First-principles data

## 5-layer stack of BN in Ab Bc Ab Bc Cb stacking, site order: bottom to top, uppercase = anion
DFT (LDA) results
remark: not checked against measurements
Ev vs. top-surface vacuum level: -5.985 eV
conduction band edge with respect to the vacuum level above the slab: -1.942 eV

## monolayer MoSe2 sandwiched between two WSe2 monolayers in the AbA BaB AbA configuration, stacking listed bottom to top, anions in uppercase, layers strained to a common in-plane lattice constant
optB86b-vdW results
remark: not checked against measurements
Ev vs. top-surface vacuum level: -5.168 eV
conduction band edge with respect to the vacuum level above the slab: -4.078 eV